DFT results

* ThP in Fm-3m: anisotropic Eliashberg theory in PBEsol critical temperature within the anisotropic Migdal–Eliashberg formalism 0.0 K
* HfTcSb in I4/mmm: anisotropic Eliashberg theory in PBEsol critical temperature within the anisotropic Migdal–Eliashberg formalism 0.3 K
* Ba2Sr in Cmcm: anisotropic Eliashberg theory in PBEsol critical temperature within the anisotropic Migdal–Eliashberg formalism 0.0 K
* Ta2Nb in Fmmm: anisotropic Eliashberg theory in PBEsol critical temperature within the anisotropic Migdal–Eliashberg formalism 9.9 K
* La3IrPt2Sn3 in P-62m: anisotropic Eliashberg theory in PBEsol critical temperature within the anisotropic Migdal–Eliashberg formalism 0.0 K
* LiPdTl2 in Fm-3m: anisotropic Eliashberg theory in PBEsol critical temperature within the anisotropic Migdal–Eliashberg formalism 1.0 K
* TiMo2AlC2 MAX phase: anisotropic Eliashberg theory in PBEsol critical temperature within the anisotropic Migdal–Eliashberg formalism 1.5 K
* Ba2Bi in I4/mmm: anisotropic Eliashberg theory in PBEsol critical temperature within the anisotropic Migdal–Eliashberg formalism 0.8 K
* PdPtPo2 in P-3m1: anisotropic Eliashberg theory in PBEsol critical temperature within the anisotropic Migdal–Eliashberg formalism 1.2 K
* PdAlO2 in R-3m: anisotropic Eliashberg theory in PBEsol critical temperature within the anisotropic Migdal–Eliashberg formalism 0.0 K
* ThIrSi in P6_3/mmc: anisotropic Eliashberg theory in PBEsol critical temperature within the anisotropic Migdal–Eliashberg formalism 10.2 K; vs expt.: ThIrSi (tetragonal, I41md): superconducting temperature 6.5 K
* LaScCo4B4 in P4/mmm: anisotropic Eliashberg theory in PBEsol critical temperature within the anisotropic Migdal–Eliashberg formalism 0.0 K
* YCuSn in P63mc: anisotropic Eliashberg theory in PBEsol critical temperature within the anisotropic Migdal–Eliashberg formalism 0.0 K
* Sc2Rh6C in Fm-3m: anisotropic Eliashberg theory in PBEsol critical temperature within the anisotropic Migdal–Eliashberg formalism 0.0 K
* Ca2HgGa in Fm-3m: anisotropic Eliashberg theory in PBEsol critical temperature within the anisotropic Migdal–Eliashberg formalism 0.4 K
* B2 YbZn: anisotropic Eliashberg theory in PBEsol critical temperature within the anisotropic Migdal–Eliashberg formalism 0.0 K